First-principles data

* adsorbate-free Cu(111) surface, ordered monolayer of the phosphonic acid C18H39O3P (R-PO(OH)2 → RPO3H* + ½ H2, R = octadecyl), 5.21 × 10¹⁴ molecules/cm², 2 per cell: BEEF-vdW on rev-vdW-DF2 geometries (remark: not checked against measurements) reaction energy per molecule relative to the uncoated surface and gas-phase molecules (negative = favorable) -1.71 eV, work function of the surface without the monolayer 4.99 eV